Zr2Rh25 (space group I4/mmm), middle pair
functional: HSE06
remark: doubtful: it includes the strain energy of another functional's geometry
interaction energy of the pair (negative for attraction): 0.078 eV

Ge2Ir2LaMg (space group #164), calcium dopant on a lanthanum site, sublattice concentration 1/6
functional: SCAN+rVV10
density of states within about 0.4 eV of the Fermi level: 0.466 states/eV per atom

Co5MnZn2 (space group #139), (100) surface plane, slab thickness = 10.0 Å
functional: HSE06
net moment: 1.58 μB/atom

Al12Nb2TiW (space group #35), neutral vacancy on the niobium sublattice (site 2 of 2), 48-atom supercell
functional: r2SCAN
density of states within about 0.4 eV of the Fermi level: 0.222 states/eV per atom

MgGeP2 (space group I-42d), Mn substituting for Ge, 1 in 8
functional: r2SCAN
substitution energy: 0.75 eV

CrIrTiZn (space group #216)
functional: MACE-MPA-0 (machine-learned potential)
longitudinal speed of sound in a polycrystal: 5.456 km/s
transverse speed of sound in a polycrystal: 2.794 km/s
elastic Debye temperature: 384.7 K

Co3PdNi2 (space group P3m1), (11-20) surface, 6.3 Å film
functional: r2SCAN+rVV10
work function: 4.51 eV

S6Se4Sn5 (space group #12), 2D form, thickness 1 layer
functional: r2SCAN+D3(BJ)
electron affinity: 5.17 eV

BaCrF8Sr2 (space group #2), (110) surface plane, slab thickness = 10.6 Å
functional: HISS
calculated band gap: 5.73 eV

Hf3ZrPd4Ge4 (space group Pm)
functional: r2SCAN
bulk modulus: 166 GPa

CoP2RuSc (space group #119), (100) surface plane, slab thickness = 7.6 Å
functional: r2SCAN+rVV10
surface energy: 2.24 J/m2

As2GeTe4 (space group #166), iron dopant on a germanium site, Fe doping level: 25%
functional: HSE06
calculated widest gap near the Fermi level: 0.620 eV
calculated gap between filled and empty levels: 0.620 eV
net spin moment of the cell: 4 μB
largest spin moment on one atom: 3.529 μB

B12C2LiNa (space group #6)
functional: evGW0@r2SCAN
calculated band gap: 2.71 eV

Ni4P2Ta (space group #136)
functional: MACE-MPA-0 (machine-learned potential)
lowest optical phonon at the zone centre (negative if imaginary): 39.59 cm⁻¹

Ni6ZnGa8 (space group R-3), neutral Ga interstitial, 30-atom cell
functional: LDA
density of states within about 0.4 eV of the Fermi level: 0.286 states/eV per atom

BiPd4Pt, (010)-oriented slab, ~8 Å thick, indexed on the ordered crystal's axes
functional: HSE12
calculated band gap: 0.00 eV